{"formula": "NbTiW4CN5", "sg": "Pm", "xc": "MACE-MPA-0 (machine-learned potential)", "V/N [Å³ per atom]": 10.1}
{"formula": "VNb7", "sg": "P4/mmm", "xc": "r²SCAN", "D_calc [g/cm³]": 8.332, "average nearest-neighbor distance [angstrom]": 2.821, "lattice constant a [angstrom]": 4.613, "lattice constant c [angstrom]": 6.568, "average distance from the Nb site to its 8 nearest neighbors [angstrom]": 2.834}
{"formula": "ordered BeSiP1.5As0.5", "sg": "Pm", "case": "P1 ordered phase, 50% dissimilar pairs", "xc": "r²SCAN", "E − E(C2 ordering) [meV per atom]": 81.43}
{"formula": "HfGe2Si3N8", "sg": "Cc", "xc": "r²SCAN", "remark": "doubtful", "direction-averaged hole mass mh (harmonic mean) [m0]": 1.808}
{"formula": "Ba2Zn2As2O", "sg": "I4/mmm", "xc": "HSE06", "remark": "doubtful: it includes the strain energy of another functional's geometry", "ΔHf [eV atom⁻¹]": -1.06}
{"formula": "Fe6AlGe", "sg": "P4/mmm", "xc": "PET-OMat-S (machine-learned potential)", "ΔHf [eV atom⁻¹]": -0.15}
{"formula": "MgPbS2", "sg": "Pmc21", "xc": "SevenNet-l3i5 (machine-learned potential)", "remark": "without LO-TO splitting", "highest phonon wavenumber at q = 0 (without LO–TO splitting) [cm^-1]": 320}
{"formula": "PdPtB", "sg": "Fdd2", "xc": "PBEsol", "longitudinal wave speed cL in a polycrystal [km s⁻¹]": 4.573, "polycrystalline shear wave velocity [km s⁻¹]": 1.862, "elastic Debye temperature θD [K]": 269.3}
{"formula": "AgAlGeO4", "sg": "I-4", "case": "I-4 ordered phase, 33% dissimilar pairs", "xc": "r²SCAN", "remark": "doubtful", "direction-averaged hole mass mh (harmonic mean) [m0]": 4.630}
{"formula": "WMo3SSe7", "sg": "Pm", "xc": "r2SCAN+D3(BJ)", "average distance from the W site to its 6 nearest neighbors [angstrom]": 2.525}
{"formula": "Ge3Cl8", "sg": "F-43c", "case": "P = 6 GPa", "xc": "GW (G₀W₀@PBE)", "calculated min. direct gap [eV]": 6.083}
{"formula": "V3Pd2Pt", "sg": "P4/mmm", "case": "+2.4% uniaxial strain along [110]", "xc": "r²SCAN", "V/N [Å³ per atom]": 14.0}
{"formula": "ordered ZnInAsSe0.5S0.5", "sg": "Pm", "case": "shear strain of +3.38% between the [100] and [010] directions", "xc": "PBE0", "calculated min. direct gap [eV]": 1.495, "median optical excitation energy [eV]": 5.854}
{"formula": "Nb2Sn3SSe9", "sg": "P3m1", "case": "(0001) in-plane biaxial strain of +4.5%", "xc": "r2SCAN+rVV10", "V/N [Å³ per atom]": 25.6}
{"formula": "CaCuAs", "sg": "P63/mmc", "xc": "HSE06", "remark": "doubtful", "calculated bandgap energy [eV]": 0.55}
{"formula": "CrRuFeGa", "sg": "F-43m", "xc": "PBEsol", "remark": "doubtful: two programs disagree under PBEsol", "589 nm extinction coefficient": 4.773}